When AsGd<sub>2</sub>O<sub>8</sub>V (I-4m2) (at 300 kelvin) is calculated with r2SCAN, the median free path (heat carriers) is 46 nm, the median speed (heat carriers) is 3.0 km/s and the median lifetime (heat carriers) is 13 ps. When Ba4Nb2WO12 (R3m) is calculated with r2SCAN, the isochoric specific heat at 298 K is 0.343 J/(g K). When Ba2Mn(OH)6 (P21/c) is calculated with r2SCAN+U, the rms displacement along one axis at 298 K (Ba) is 0.108 Å, the rms displacement along one axis at 298 K (Mn) is 0.106 Å, the rms displacement along one axis at 298 K (O) is 0.125 Å and the rms displacement along one axis at 298 K (H) is 0.178 Å. When holes in Mg2ZnO3 (Cmc21) is calculated with HSE06+SOC, the Seebeck coefficient at 600 K (doping 1e+18 per cm³) is 791 μV/K, the Seebeck coefficient at 600 K (doping 1e+19 per cm³) is 593 μV/K, the Seebeck coefficient at 600 K (doping 1e+20 per cm³) is 398 μV/K and the Seebeck coefficient at 600 K (doping 1e+21 per cm³) is 223 μV/K.